According to TM, a (110)-oriented surface of HfO$_{2}$ (hafnium oxide) (space group #12) (8.9 Å thin film) (remark: doubtful: it includes the strain energy of another functional's geometry) has a surface energy of 0.97 J/m2.
At the HSEsol level, a neutral O vacancy (3-fold site) in LiFePO4 (space group Cmcm) (28-atom cell) shows a theoretical widest gap near the Fermi level of 3.024 eV, a theoretical gap between filled and empty levels of 3.024 eV, a net spin moment of the cell of 16 μB and a largest spin moment on one atom of 3.620 μB.
At the PBEsol level, the (11-20) surface of TaCrAlC (space group P-6m2) (4.5 Å film) shows a net magnetic moment of 0.02 μB/atom.
According to r2SCAN+SOC, a (100)-oriented surface of AlCsTe$_{2}$ (space group #15) (11.1 Å thin film) (remark: doubtful: it includes the strain energy of another functional's geometry) has a surface energy of 0.18 J/m2.
At the HSE06 level, a (11-20)-oriented surface of MoZnN$_{2}$ (space group #194) (7.2 Å thin film) (remark: doubtful: it includes the strain energy of another functional's geometry) shows a surface energy of 2.71 J/m2.
At the LDA level, a neutral Va$_\text{V}$ center (next to 8 V) in MoV$_{3}$ (space group #225) (32-atom supercell, V-rich conditions) (remark: doubtful: it includes the strain energy of another functional's geometry) shows a formation energy of 3.14 eV.
According to MS-B86bl, a neutral Vac$_\text{Sr}$ center in ScSrSb (space group #129) (24-atom host supercell) has a density of states within about 0.4 eV of the Fermi level of 1.010 states/eV per atom.
At the r2SCAN+SOC level, the (100) surface of LaAuZn2Ge (space group I4mm) (6.3 Å film) (remark: doubtful: the cell's symmetry or starting geometry may have kept it from a lower structure) shows a surface energy of 1.23 J/m2.